First-principles data

We ran r2SCAN meta-GGA on BaGa(BO3)F2 (P6_3/m) and found that its volumetric mass density is 5.08 g/cc, its ΔE vs. competing phases is -17 meV per atom and its cohesive energy (E_coh) is 5.72 eV atom⁻¹.
When Mg24Bi8N7 (Pm-3m) is calculated with Meep, on r2SCAN, the WGP ER (λ = 365 nm) is 44.9 dB and the pass-axis transmittance of the wire grid at 365 nm is 61 %.
When a (1 0 3)-oriented Mg6GeSb surface (P4/nmm) is calculated with r2SCAN+rVV10, the work function φ is 2.99 eV.
We ran r2SCAN+DMFT at 600 K with a fixed double counting on ScMnPd2Sb2 (P-4m2) (double counting: fixed, bands: r2scan, kelvin: 600) and found that its relative change in ρ at one-tenth of the assumed scattering rate is 22 %, its S²σ (paramagnetic, DMFT, T = 600 K) is 0.7 μW/(cm K²) and its paramagnetic DMFT electronic thermal conductivity at 600 K is 9.3 W m⁻¹ K⁻¹.